When hydrogen interstitial (H_i) in low-density amorphous InGaZnO4, density 4.75 g/cc (168-atom sample no. 2) is calculated with HSE06 (relaxed in HSE06) + transition-state theory with r2SCAN prefactors (remark: a learned potential made the glass; the activation energy is too high, to judge by measurements), the activation energy for defect diffusion (charge +1, 100–400 °C) is 1.65 eV and the log10 of the Arrhenius prefactor of the diffusivity in cm²/s for charge +1 between 100 and 400 °C is -1.3.